* the reaction 58 TiAl(s) + Ti(CH3CH(CH3)O)4(g) → 29 TiAl2(s) + 14 TiH2(s) + 12 TiC(s) + 4 TiO(s): optB88-vdW//rev-vdW-DF2 (remark: this method missed its lab check, putting depositions too far uphill) electronic reaction energy ΔEr -39.82 eV, thermodynamic driving force as ΔG of reaction at 200 °C, each gas at 1 bar -38.10 eV, thermodynamic driving force as ΔG of reaction at 300 °C, each gas at 1 bar -37.23 eV, thermodynamic driving force as ΔG of reaction at 400 °C, each gas at 1 bar -36.41 eV
* low-density a-InGaZnO4 model with ρ = 5.53 g·cm⁻³, In atom (bonded to 5 O; 3.84 Å from the defect) at an O vacancy holding two H (charge 0; as two H on metals; the missing O was bonded to 2 In, 1 Ga and 1 Zn; nearest metals Ga at 1.7 Å, Zn at 2.1 Å, In at 2.5 Å, In at 2.8 Å and Ga at 2.9 Å): HSE06 on r2SCAN geometries (remark: such values missed their lab check, which had only other elements; a learned potential made the glass) C_Q (e²qQ/h) of ¹¹⁵In 343 MHz
* O-vacancy defect near the interface of an amorphous HfO2 film on amorphous In3GaZn2O8, 6.4 Å into the amorphous In3GaZn2O8 from interface 1, total charge +2, reaction: H in the O vacancy + H on a nearby anion → the vacancy + H2: r2SCAN + harmonic transition-state theory (remark: one path at one site in one model; an end point may not be fully relaxed; the reactants have a lower arrangement; only H's modes are counted; no tunnelling; not checked against measurements) forward H/D kinetic isotope effect at 125 °C 3.3, forward H/D kinetic isotope effect at 400 °C 2.2
* free pair of neutral helium and boron atoms, lowest state found, impact parameter b = 0, vs. Ecm: scalar-relativistic r2SCAN (remark: not checked against measurements) turning-point distance for a collision energy of 1000 eV 0.0920 angstrom
* Al4Ca (I4/mmm), 0.2 at.% excess Al: PBEsol + transition-state theory with r2SCAN vibrations (remark: the same calculation in r2SCAN missed its lab check on diffusion in compounds; a lower path may exist) Arrhenius activation energy of the basal-plane mass-transport diffusion coefficient of complete formula units (not a tracer coefficient) at 300 °C 2.01 eV, log10 of the mass-transport (not tracer) diffusion coefficient of whole formula units in cm²/s at 100 °C in the basal plane -34.0, log10 of the mass-transport (not tracer) diffusion coefficient of whole formula units in cm²/s at 300 °C in the basal plane -24.5, log10 of the mass-transport (not tracer) diffusion coefficient of whole formula units in cm²/s at 400 °C in the basal plane -21.9
* tetragonal TiSrO3, zinc on the titanium site (Zn(Ti)), charge -2, atom: Ti with 6 O at 1.83 to 2.03 Å, 3.9 Å from the defect: HSE06 ΔSCF on r2SCAN geometries (remark: such values missed their lab check, which had only other elements) Ti 2p core-level shift relative to the perfect crystal -0.26 eV
* *SiF2I2 → *SiF2I + *I on the Ni/Si-terminated NiSi(111) facet: harmonic transition-state theory on RPBE//rev-vdW-DF2 lg(k_rev/s⁻¹) at 300 °C, site-normalised, unit coverages -3.0, common logarithm of the reaction probability per molecule striking the surface from the gas at 300 °C -9.6
* zinc-blende Si0.5Ge0.5 (F-43m), germanium vacancy (V(Ge)), an ordered alloy, charge -1, spin 1/2, about Cs symmetry, nucleus: Si with 4 Ge at 2.40 Å, 4.1 Å from the atom with the most spin, mean of 2 alike: HSE (remark: a lower, rearranged state exists; the state is in doubt; the ground state is unsure) net unpaired spin inside the atomic Voronoi polyhedron 0.019 electrons, atomic s spin population ρs (PAW sphere) 0.001 electrons, site-projected net spin of p character (PAW sphere) 0.008 electrons
* am-Al2O3 with a surface OH concentration of 7.2 per nm², surface O atom (bonded to H and Al, and to Al of the adsorbate; 0.2 Å below the adsorbate-free surface's top heavy atom) beside reacted AlMe3 (split into C2H6Al (on O) and CH3 (on Al)), surface concentration Γ = 0.90 nm⁻²: r2SCAN+rVV10 (remark: one small patch, and a learned potential made the glass; the surface is metastable, as it has a lower form; other products may be lower) internuclear distance of the oxygen-hydrogen bond 0.96 angstrom, internuclear distance of the oxygen-aluminum bond 1.81 angstrom, O(surface)-Al(adsorbate) bond distance 1.89 angstrom
* one Ta atom on suspended single-layer 1H-WS2 with a pair of neighbouring V_S in the upper face, binding site reached from above, in-plane periodic sheet, 79 atoms per cell excluding the adatom: HSE06+rVV10 on r2SCAN+rVV10 geometries highest occupied level relative to vacuum on the atom side -5.09 eV, E_LUMO − E_vac (atom side) -4.23 eV
* surface-bound SiHBr2 on (10-11)-oriented hexagonal MoSi2 with silicon termination: rev-vdW-DF2 (remark: the surface itself rearranges; some starts fell apart, so it may be short-lived) sum of net atomic Bader charges over the adsorbate -0.45 e, work function change upon adsorption at one adsorbate per 1.07 nm² -0.11 eV, maximum harmonic vibrational wavenumber of the adsorbate 1271 cm^-1
* amorphous Ga-Zn oxide (Ga:Zn = 1:2), Zn atom (neighbours O at 1.89, 1.96 and 2.03 Å; nearest metal Zn at 2.86 Å; 1.92 Å from the defect) at an O vacancy (charge +1; the missing O was bonded to 1 Ga and 3 Zn; nearest metals Zn at 1.6 Å, Zn at 1.9 Å, Zn at 2.2 Å, Ga at 3.2 Å and Zn at 3.2 Å): HSE06 on r2SCAN geometries (remark: a learned potential made the glass; this form is never the stable one in HSE06) s contribution to the local spin moment in the PAW sphere 0.037 electrons, spin-up minus spin-down p occupancy of the atom's PAW sphere 0.042 electrons, d-orbital spin population in the atom's PAW sphere 0.012 electrons
* a-SiO2 with 4.1 surface OH sites per nm², etch step (*O)3SiF + HCl(g) + H2O(g) → (*O)2SiClF + *OH + H2O(g) (HCl breaking the Si-O back bond, with H2O as the proton's relay), Si center, neighbors before reaction F (1.58 Å), O (1.60 Å), O (1.61 Å) and O (1.63 Å), scission of the 1.63 Å bond, 1.45 nm² cell: RPBE//r2SCAN+rVV10 (remark: r2SCAN+rVV10 missed its lab check on barriers; a lower path may exist; one patch of a glass that a learned potential made; one site of one small amorphous model; the reference surface relaxed to a lower form; the surface is metastable, as it has a lower form) Ea (from the adsorbed state) 1.09 eV, transition-state energy relative to the separated reactants 0.96 eV, reverse barrier from the adsorbed products 1.93 eV, effective activation energy Ea,eff (largest rise from any state to any subsequent state, desorption included) 1.21 eV
* wurtzite-type AlN with In substituting 8.33% of the cations in c-axis-oriented columns, unstrained Al44In4N48 supercell: r2SCAN+rVV10 average QTAIM atomic charge of Al 2.50 e, average QTAIM atomic charge of In 1.56 e, average QTAIM atomic charge of N -2.42 e
* gas-phase ion-pair formation e⁻ + SnMe2(vinyl) → SnMe(vinyl)⁺ + CH3⁻ + e⁻: PBE0-D3(BJ)//ωB97X-D3(BJ) (remark: not checked against measurements) thermochemical threshold at 0 K 9.28 eV
* cubic RhSi (rhodium silicide) (P213), Si lattice sites left vacant at random, Si-site fraction 12%, overall site fraction 6.2/100: GGA-PBEsol shortest Si–Si distance 2.73 angstrom, shortest Si–Rh distance 2.36 angstrom, shortest Rh–Rh distance 2.70 angstrom
* o-HfO2 (Pca21), molybdenum on the hafnium site (Mo(Hf)): HSE (remark: less sure for a partly filled d or f shell; the host's gap may be too narrow) ε(2+/+) − Ev 2.14 eV, Ec − ε(2+/+) 3.94 eV, ε(+/0) − Ev 2.55 eV, Ec − ε(+/0) 3.53 eV, ε(0/−) − Ev 3.94 eV, Ec − ε(0/−) 2.13 eV
* cubic Fe (Im-3m), cleavage fracture on a (110) plane decorated with Pd_Fe substitutional defects, 1 Pd per 4 primitive in-plane unit cells (planar density 4.55 × 10¹⁴ cm⁻²), electrically neutral cell, fracture plane between layers initially 1.97 Å apart: GGA-PBEsol (remark: not checked against measurements) change in work of separation per Pd solute atom vs. the undoped crystal, without surface relaxation -1.04 eV, theoretical cohesive strength for rigid-block separation 35.2 GPa, peak traction change Δσ_max/σ_max,0 relative to the pure crystal -12.9 %
* c-Si, substitutional tellurium impurity (Te(Si)), minimum-energy configuration at every charge state: DD-r2SCAN ε(+/0) − Ev 0.94 eV, pressure coefficient of ε(+1/0) − EV -11 meV/GPa, pressure coefficient of the (+1/0) transition level relative to the conduction band, as depth below the CBM -6 meV/GPa [lab value: Si (Fd-3m): defect level below the conduction band = 202 meV, or 0.202 eV (for Te, donor, thermal ionisation energy)]
* rutile SnO2 (P42/mnm), Er on Sn's site, charge -1, no free-carrier scattering, averaged over directions: r2SCAN + T-matrix and Boltzmann transport (remark: this method missed its lab check on dopants that give free carriers; the defect's scattering is probably a little low) lattice thermal conductivity at 300 K for a defect concentration of 1 × 10¹⁷ cm⁻³ 47.1 W/m·K, κL at 300 K with 1 × 10¹⁸ defects/cm³ 46.9 W/m·K, 300 K lattice thermal conductivity at a defect density of 1E19 cm-3 45.1 W/m·K, lattice thermal conductivity κL (300 K, 1e20 defects/cm³) 35.4 W/m·K, phonon heat conductivity for 1 × 10²¹ defects per cubic centimeter at 300 K 18.0 W/m·K
* gaseous OsMe4, name: tetramethylosmium: ωB97X-D3(BJ) Os–C distance (center to ligand) 2.013 angstrom, C-Os-C bond angle (min.) 109 deg, largest carbon–osmium–carbon bond angle 110 deg
* clean (110) surface of GaAs, surface As atom (bonded to 3 Ga, and to Mo of the adsorbate; 0.3 Å below the adsorbate-free surface's top heavy atom) beside the adsorbed product of the step MoO2Cl2 → MoO2Cl* + Cl*, surface concentration Γ = 0.74 nm⁻²: r2SCAN ΔSCF on r2SCAN+rVV10 geometries (remark: its lab check passed, but had no case like this; the product may have lower forms) As 3d5/2 relative binding energy (substrate line set to zero) 0.52 eV, initial-state component of the As 3d5/2 binding energy shift with respect to the substrate line 0.47 eV, final-state (screening) contribution to the As 3d5/2 binding energy shift from the substrate line 0.05 eV
* protonolysis intermediate (RhCl(CO)2 + N2H4 → Rh(NH2NH)(CO)2 + HCl, gas phase), on the singlet surface, old H-N bond retained and new Rh-N bond formed, other reacting bonds absent: PW6B95-D3(BJ)//ωB97X-D3(BJ) (remark: not checked against measurements) relative enthalpy at 298 K (vs. separated reactants) -58.9 kJ mol⁻¹
* wurtzite AlN with Si on 4.17% of the cation sites and C on 4.17% of the anion sites, stress-free, one quasi-random Al46Si2C2N46 cell, single domain: LDA (remark: not checked against measurements) elastic stiffness C11 397 GPa, elastic stiffness C12 143 GPa, elastic stiffness C13 111 GPa, elastic stiffness C33 371 GPa, elastic stiffness C44 116 GPa